ordered GeSe0.75S0.25 in P-1 | r2SCAN+D4 | magnetic moment 0.00 Bohr magnetons per atom
FeGaGe in I4mm | r2SCAN | magnetic moment 0.00 Bohr magnetons per atom
Heusler ScPd2Al in Fm-3m | r2SCAN | magnetic moment 0.00 Bohr magnetons per atom
lanthanum scandate in R-3c | HSE06 | magnetic moment 0.00 Bohr magnetons per atom
Ba2As in I4/mmm | r2SCAN | magnetic moment 0.00 Bohr magnetons per atom
cadmium pyroniobate in Fd-3m | HSE06 | magnetic moment 0.00 Bohr magnetons per atom
Sc2ZrC2 in R-3m | r2SCAN | magnetic moment 0.00 Bohr magnetons per atom
ordered ZnSe0.25S0.75 in R3m | HSE06 | magnetic moment 0.00 Bohr magnetons per atom
In2HfI6 in R-3 | r2SCAN+rVV10 | magnetic moment 0.00 Bohr magnetons per atom
SrAu2SnS4 in I222 | HSE06 | magnetic moment 0.00 Bohr magnetons per atom
ordered CuIn0.5Al0.5SeS in P1 | HSE06 | magnetic moment 0.00 Bohr magnetons per atom
Cs3Fe2Cl9 in P-3m1 | r2SCAN+U+rVV10 | magnetic moment 0.00 Bohr magnetons per atom
CsBa2Co2F11 in I4/mmm | r2SCAN+U | magnetic moment 0.00 Bohr magnetons per atom
Ca7YCo2O12 in R3 | r2SCAN+U (remark: the magnetic order is undecided) | magnetic moment 0.05 Bohr magnetons per atom
Ag4Hg3Sn2Se9 in P1 | HSE06+D3 | magnetic moment 0.00 Bohr magnetons per atom
Cu32Hg15BeO64 in I-4 | r2SCAN+U | magnetic moment 0.00 Bohr magnetons per atom
Ba3GaN3 in P63/m | r2SCANh | magnetic moment 0.00 Bohr magnetons per atom
Y3Rh5Ga2 in P4/mbm | r2SCAN | magnetic moment 0.00 Bohr magnetons per atom
PaFeSb2 in P4/nmm | r2SCAN+rVV10 (remark: the magnetic order is undecided) | magnetic moment 0.00 Bohr magnetons per atom
CaAgBi in P63mc | r2SCAN | magnetic moment 0.00 Bohr magnetons per atom
HgTeSe2 in P21/c | r2SCAN+rVV10 | magnetic moment 0.00 Bohr magnetons per atom
Cu15Au4Ge in P4/mmm | r2SCAN | magnetic moment 0.00 Bohr magnetons per atom
Bi2SnTe4 in R-3m | vdW-DF-cx | magnetic moment 0.00 Bohr magnetons per atom
PdBe16Sn15As32 in P-4 | r2SCAN | magnetic moment 0.00 Bohr magnetons per atom
Ta2Ga3Al3 in P-4m2 | r2SCAN | magnetic moment 0.00 Bohr magnetons per atom
mullite-type Bi2Al4O9 | HSE06 | magnetic moment 0.00 Bohr magnetons per atom
PbMg15Ge8Si8N32 in P1 | r2SCANh | magnetic moment 0.00 Bohr magnetons per atom
BiZnVO5 in P21/c | r2SCAN+U | magnetic moment 0.00 Bohr magnetons per atom
CsUVO6 in P21/c | r2SCAN | magnetic moment 0.00 Bohr magnetons per atom
Pb2OF2 in P42/nmc | HSE06 | magnetic moment 0.00 Bohr magnetons per atom
Sc4Mg3 in I4/mmm | r2SCAN+rVV10 (remark: the magnetic order is undecided) | magnetic moment 0.00 Bohr magnetons per atom
K2LiAlP2 in Ibam | r2SCAN+rVV10 | magnetic moment 0.00 Bohr magnetons per atom